DFT results

Formula, Case, Method, Remark, Transition level above valence band of monoclinic HfO2 (+2/-2) [eV]
O interstitial near the m-HfO2(001)/a-SiO2 interface, "depth of 5.5 Å in amorphous SiO2 from interface 1, 1 O neighbor(s) in charge state +2, 2 Si neighbor(s) in charge state -2", DFT-r2SCAN, one site in one model; includes a wider rearrangement of the stack; the defect moves or rebonds away from this site; not converged with the cell's size; its depth differs with its charge; the same calculation in HSE06 missed its lab check, 1.24